Calculated properties

Formula; Symmetry; Case; Functional; Remark; Result
amorphous multicomponent oxide with In, Ga and Zn cations in a mole ratio of 4:2:3; -; "Zn atom (neighbours O at 1.92, 1.99 and 2.00 Å; H at 1.58 Å; nearest metal In at 3.02 Å; 1.58 Å from the defect) at an O vacancy with one H 3.7 Å away (charge -1; as H on metal; the missing O was bonded to 1 In, 1 Ga and 2 Zn; the metals nearest to the vacant site are Zn at 1.6 Å, In at 2.0 Å, In at 2.2 Å, Zn at 2.3 Å and Ga at 3.0 Å)"; HSE06 ΔSCF on r2SCAN geometries; "not checked against measurements; a learned potential made the glass; it may ionize in a larger cell; metals trap two of the electrons, and in HSE06 such forms are almost never as stable as charge +1; without the cell's charged background, about 0.2 eV higher per unit of positive charge"; core-electron binding energy shift ΔCEBE of Zn 2p from the Zn mean in the defect-free film -0.12 eV
BiSbTe₃; No. 10; Ti_Sb, an ordered alloy; DD-RSH-CAM; "an unsure finite-size correction; spin-orbit coupling matters here, and is left out; less sure for a partly filled d or f shell; a charge may not be stable; this method missed its lab check"; "(0/−1) defect level above the top of the valence band 0.45 eV; (0/−1) defect level below the bottom of the conduction band 0.02 eV"